We ran r2SCAN+rVV10 on C (P6<sub>3</sub>/mmc, No. 194) (graphitic lattice, stretched along [10-10], otherwise stress-free) and found that its strain energy at 1% tensile strain is 2.8 meV/atom, its strain energy at 2.5% tensile strain is 17.5 meV/atom, its strain energy at 5% tensile strain is 67.4 meV/atom, its strain energy at 7.5% tensile strain is 145.3 meV/atom, its strain energy at 10% tensile strain is 246.4 meV/atom and its strain energy at 12.5% tensile strain is 365.8 meV/atom. We ran DFT (r2SCAN) on W (Im-3m, No. 229) (under equibiaxial tensile strain in the (111) plane, relaxed along the normal) (remark: past the first instability in r2SCAN) and found that its E<sub>strain</sub> at 24% biaxial strain is 1999.5 meV/atom. We ran DFT (r2SCAN) on TiN (Fm-3m, No. 225) (under equibiaxial tensile strain in the (100) plane, relaxed along the normal) (remark: past the first instability in r2SCAN) and found that its E<sub>strain</sub> at 6% biaxial strain is 117.8 meV/atom, its E<sub>strain</sub> at 8% biaxial strain is 194.0 meV/atom, its E<sub>strain</sub> at 10% biaxial strain is 281.4 meV/atom, its E<sub>strain</sub> at 12% biaxial strain is 377.4 meV/atom, its E<sub>strain</sub> at 14% biaxial strain is 478.8 meV/atom and its E<sub>strain</sub> at 16% biaxial strain is 582.9 meV/atom. When GaAs (F-43m, No. 216) (compressive loading in the [100] direction, uniaxial stress state) is calculated with DFT (r2SCAN), the deformation energy (12% compressive strain) is 79.7 meV/atom, the deformation energy (14% compressive strain) is 105.9 meV/atom, the deformation energy (16% compressive strain) is 134.4 meV/atom, the deformation energy (18% compressive strain) is 164.7 meV/atom, the deformation energy (20% compressive strain) is 196.2 meV/atom and the deformation energy (22% compressive strain) is 228.4 meV/atom.